- Si(100)-(2×1), with one NH2 and one H on each dimer, and every NH2 on the same side of the row, band of the antisymmetric N-H stretch of NH2 bonded to Si (the lower in wavenumber of 2 such; one mode per cell) at the reacting site after the step N-H* + MoO2Cl2 → N-MoO2Cl* + HCl, 1.2 nm² cell: PBEsol (remark: not checked against measurements; the product may have lower forms) per-cell infrared absorption intensity for light polarized normal to the surface 2.2 km/mol